rev-vdW-DF2 run on Cs2CdF2Cl2 [P4/mmm] finished: volume = 28.1 Å3/atom